Calculated properties

- OH-terminated α-cristobalite SiO2(101), 4.9 single SiOH/nm², reaction Hf-O-H* + ZrCl4 → Hf-O-ZrCl3* + HCl (next cycle's ligand exchange; following O-H* + HfCl4 → O-HfCl3* + HCl and then O-HfCl3* + H2O → O-HfCl2(OH)* + HCl and then O-HfCl2(OH)* + H2O → O-HfCl(OH)2* + HCl and then O-HfCl(OH)2* + H2O → O-Hf(OH)3* + HCl; the grafted Hf is bonded to one O and one OH of the surface), 1.63 nm² cell: ωB97M-V//r2SCAN+rVV10 (remark: not checked against measurements) adsorption energy before reaction (negative if bound) -2.11 eV
- unpassivated Ge(100) p(2×2) surface with buckled dimers, reaction AlCl3 → AlCl2* + Cl* (dissociative adsorption), 1.28 nm² cell: rev-vdW-DF2//r2SCAN+rVV10 (remark: not checked against measurements) adsorption energy before reaction (negative if bound) -1.52 eV, reaction energy (from the separated reactants to the product) -1.05 eV, reaction energy (from the separated reactants to the product, at the best site found) -1.09 eV